r2SCAN+rVV10 gives Ba₃P₁₄ (P3) a magnetic moment of 0.00 μB per atom.
PBE gives Mn₂CaAs₂ (P3̄m1) a magnetic moment of 0.00 μB per atom.
r2SCAN+U predicts that VCaBaO₄ (P4/nmm) has a magnetic moment of 0.00 μB per atom.
r2SCANh gives CuLiSe (P4/nmm) a magnetic moment of 0.00 μB per atom.